Simulation summary

| crystal | case | functional | remark | result |
|---|---|---|---|---|
| isolated neutral Li–Sc diatomic system | lowest electronic state found, head-on collision, by centre-of-mass energy | scalar-relativistic CCSD(T) | not checked against measurements | minimum approach distance at an energy of 1000 eV 0.2514 Å; minimum approach distance at an energy of 3000 eV 0.1353 Å |
| P21/c monoclinic phase of HfO<sub>2</sub> with Ti dopants occupying 6.25% of cation sites | clamped to the polar phase's (111) plane at -2% biaxial strain, in its own lowest orientation, one quasi-random Hf30Ti2O64 cell | r2SCAN+rVV10 | not checked against measurements; the monoclinic phase is strongly distorted | pseudocubic short-axis length 5.003 Å; intermediate pseudocubic lattice parameter 5.124 Å; longest pseudocubic axis 5.332 Å |
| rupture of the Si–N bond of Si(NH<sub>2</sub>)<sub>2</sub>F-NHSiH<sub>3</sub> (a molecular model of silicon nitride) by the OH⁻ anion together with the N(CH<sub>3</sub>)<sub>4</sub>⁺ cation in water | 3 further explicit waters, etchant at 1 mol/L, its parts already together, associative path | ωB97M-V/C-PCM//B3LYP-D4 | this method missed its lab check | G(reactant complex) − G(separated reactants) at 25 °C 26.6 kJ/mol; free energy of TS1 (Si–O formation with H transfer) relative to the isolated reactants at 25 °C 41.2 kJ/mol; free energy of intermediate 1 (adduct) at 25 °C with respect to the separated reactants -17.7 kJ/mol; TS2 free energy referenced to the free reactants (H-transfer step, T = 25 °C) 27.2 kJ/mol; G<sub>rel</sub> of intermediate 2 (adduct, 25 °C, reference: reactants at infinite separation) 30.0 kJ/mol; G(product complex) − G(separated reactants) at 25 °C -33.0 kJ/mol |
| Ti at the Σ3 (111)[1-10] symmetric tilt grain boundary in fcc Al | one solute atom per 0.83 nm² | GGA-PBEsol | only its sign in r2SCAN was checked against measurements; may depend on the cell's size | free-surface minus interface segregation energy per solute atom (Rice-Wang, negative = embrittling), with the most stable site on either fracture surface 0.18 eV |
| 4H-CSi | point defect Au<sub>Si</sub>, on the 2b site with 4 C neighbours at a mean 1.89 Å | HSE | spin-orbit coupling matters here, and is left out; less sure for a partly filled d or f shell; the host's gap may be too narrow | E(+/0) - E<sub>VBM</sub> 0.50 eV; E<sub>CBM</sub> - E(+/0) 2.64 eV; E(0/-) - E<sub>VBM</sub> 1.53 eV; E<sub>CBM</sub> - E(0/-) 1.61 eV; E(-/2-) - E<sub>VBM</sub> 2.17 eV; E<sub>CBM</sub> - E(-/2-) 0.97 eV |
| 8-formula-unit perovskite SrTiO<sub>3</sub> cell containing 1 Zn and 2 Ta in place of Ti atoms | lowest arrangement found, stress-free, space group P1 | HSE06 on r2SCAN+rVV10 geometries | not checked against measurements; its symmetry isn't settled | calculated E<sub>g</sub> 3.00 eV |
| monoclinic P21/c ZrO<sub>2</sub> with 3.12% Ca substitution on the cation sublattice and, on the O sublattice, 1.56% charge-compensating plus 1.56% uncompensated vacancies | stress-free, one quasi-random Zr31CaO62 cell | r2SCAN+rVV10 | - | mean Z* of Ca 2.66 e; mean Z* of Zr 5.21 e; mean Z* of O -2.65 e |
| gas-phase dissociative ionization e⁻ + Si(OMe)3(OAc) → Si(OMe)2(OAc) + OCH3⁺ (rearranged) + 2 e⁻ | - | ωB97M-V//ωB97X-D3(BJ) | not checked against measurements | reaction threshold energy from thermochemistry at 0 K 12.15 eV |